Computed values

60 nm of silicon doped with phosphorus to 1×10²¹ cm⁻³ over a background boron concentration of 2×10¹⁸ cm⁻³ following a 0.001 s anneal at 1250 °C with 0.55 times the interstitial density by VASP (r2SCAN) with the Fermi model → sheet resistance 83.0 Ω/sq, electrically active impurity concentration at the surface 32.2 10¹⁹ cm⁻³